Calculated properties

O vacancy near the monoclinic-ZrO2(001)/amorphous-SiO2 interface, 4.9 Å into the amorphous SiO2 from interface 1, at a site bonded to 2 Si; hybrid DFT (HSE06) (remark: one site in one model; a metastable level; this method missed its lab check); vertical +2→+1 transition level above the VBM of monoclinic ZrO2: 4.58 eV; E_rel (q: +2 → +1, after the vertical transition): 2.57 eV; mass-weighted structural difference between the equilibrium geometries in charge states +2 and +1: 10.0 amu^½ Å